When a (010)-oriented surface of NbW$_4$Mo in Amm2 (4.7 Å thick film) is calculated with r²SCAN, the calculated band gap is 0.0 eV.
When AlHgCdCuS4 in I-4 is calculated with SCAN, the hole mass (harmonic mean over directions) is 0.490 m_e.
We ran GGA-PBEsol on Mn$_2$FeTaO$_6$ in R3 and found that its largest spin moment on one atom is 4.016 μB.
We ran r²SCAN on a (110)-oriented surface of Co$_4$ZnGa$_3$ in P4/mmm (10.0 Å thick film) and found that its surface energy is 1.9 J/m2.
We ran B3LYP on the neutral Pb self-interstitial in Pb$_6$SSe$_3$Te$_2$ in C2/m (calculated in a cell of 36 atoms) and found that its calculated widest gap near the Fermi level is 0.974 eV and its calculated gap between filled and empty levels is 0.974 eV.
When neutral antisite Cu on the Ga sublattice in ZrCuGa in Imm2 (calculated in a cell of 24 atoms) is calculated with GGA-PBEsol, the density of states within about 0.4 eV of the Fermi level is 0.719 states/eV per atom.
We ran r²SCAN on RuCo$_4$Cu$_4$ in I4/mmm and found that its density is 9.426 g/cm³, its mean distance to the nearest neighbour is 2.467 Å, its lattice constant a is 7.579 Å, its lattice constant c is 3.625 Å and its mean distance from Co to its 12 nearest neighbours is 2.521 Å.
We ran GGA-PBEsol on a (101)-oriented surface of BaGd$_2$PdO$_5$ in P4/mbm (6.5 Å thick film) and found that its surface energy is 1.2 J/m2.
When a (101)-oriented surface of CaSc$_2$In$_3$ in P4/mmm (13.6 Å thick film) is calculated with HSE, the calculated band gap is 0.0 eV.
When substitutional Se on the Al site in ZnAl$_2$O$_4$ spinel in Fd-3m (1 out of 16) is calculated with HSE, the calculated widest gap near the Fermi level is 2.765 eV, the calculated gap between filled and empty levels is 0.715 eV, the net spin moment of the cell is 1 μB and the largest spin moment on one atom is 0.436 μB.
When substitutional Sn on the Ga site (site 4 of 7) in Ga$_7$P$_3$As$_4$ in Imm2 (1 out of 14) is calculated with r²SCAN, the substitution energy is 1.9 eV.
When neutral antisite Sb on the In sublattice (next to 2 P and 2 Sb) in In$_5$AlP$_4$Sb$_2$ in Pmm2 (24-site supercell, all Δμ = 0 relative to the elemental phases) is calculated with HSE (remark: doubtful: it includes the strain energy of another functional's geometry), the defect formation energy is 1.8 eV.
We ran HSE on NbRuN in P4/nmm and found that its elastic constant C33 is 505.9 GPa, its elastic constant C44 is 150.8 GPa, its Poisson's ratio (Hill average) is 0.260, its longitudinal speed of sound in a polycrystal is 7.542 km/s, its transverse speed of sound in a polycrystal is 4.294 km/s and its elastic Debye temperature is 625.0 K.
When a (001) film of ScVSb (about 13 Å thick (on the ordered crystal's own axes)) is calculated with AM05, the calculated band gap is 0.0 eV.
When the (001) surface of GeSi3 in Pmmn (21.9 Å film, hydrogen-capped) is calculated with r²SCAN, the ionization energy is 4.8 eV.
When the neutral C self-interstitial in Si$_8$C$_7$Ge in F-43m (calculated in a cell of 64 atoms) is calculated with DFT-LDA (remark: doubtful: the moment doesn't fit the electron count, so bands are partly filled on this k-mesh), the net spin moment of the cell is 1.794 μB and the largest spin moment on one atom is 0.211 μB.
When O substituting for F (site 2 of 6) in Ag3SbF12 in P-1 (1 in 24) is calculated with GGA-PBEsol, the substitution energy is 2.5 eV.
We ran PET-MAD-S 1.6 (machine-learned potential) on a (11-20)-oriented surface of AgCu in R-3m (4.1 Å thick film) and found that its surface energy is 1.3 J/m2.
When substitutional Ga on the In site (next to 3 Pd, 2 Pt and 6 Ti) in Ti$_2$PtPdIn$_2$ in P-6m2 (1 out of 12) is calculated with r²SCAN, the substitution energy is -0.4 eV.
We ran AM05 on La2CuZnSi2 in P-6m2 and found that its density of states within about 0.2 eV of the Fermi level is 0.870 states/eV per atom.
We ran MGGAC on a (101) film of Mg3RhAg2 (about 9 Å thick (on the ordered crystal's own axes)) and found that its work function is 3.8 eV.
We ran HSE on CoNi$_2$Au$_6$Ga$_6$ in R3 (remark: doubtful: it includes the strain energy of another functional's geometry) and found that its energy of formation is -0.1 eV/atom.
When WMoSi4C6 in P3m1 is calculated with GGA-PBEsol, the density of states within about 0.4 eV of the Fermi level is 0.320 states/eV per atom.
When a neutral Se vacancy (next to 1 V and 2 W) in a sheet of WMoVSe6 (27-atom cell) is calculated with r2SCAN+rVV10 (remark: doubtful), the electron affinity is 5.1 eV.
When a (10-10)-oriented surface of PdF$_3$ in P321 (15.6 Å thick film) is calculated with GGA-PBEsol, the density of states within about 0.2 eV of the Fermi level is 0.585 states/eV per atom.
We ran EAM (force field) on a (110)-oriented surface of TaPt$_3$Ni in C2/c (8.5 Å thick film) and found that its surface energy is 2.4 J/m2.
We ran GGA-PBEsol on a (100)-oriented surface of Zr$_2$TiN in Immm (6.6 Å thick film) and found that its work function is 3.0 eV.
When Pd$_2$AuZn in P4/mmm is calculated with GGA-PBEsol, the bulk modulus is 174 GPa.
When a neutral Al monovacancy in Al$_2$Se$_3$ in I4$_1$md (supercell of 30 atoms, under aluminum-rich conditions) is calculated with HSE (remark: doubtful: it includes the strain energy of another functional's geometry), the defect formation energy is 3.9 eV.
When CaGe$_2$P$_2$ in C2/m is calculated with DFT-LDA, the density of states within about 0.4 eV of the Fermi level is 0.121 states/eV per atom.
We ran EAM (force field) on a (11-20)-oriented surface of Co$_4$NiAl$_3$ in R3m (3.9 Å thick film) and found that its surface energy is 2.9 J/m2.
When In$_4$AlGa$_7$P$_6$As$_6$ in P1 is calculated with r²SCAN, the energy of formation is -0.4 eV/atom.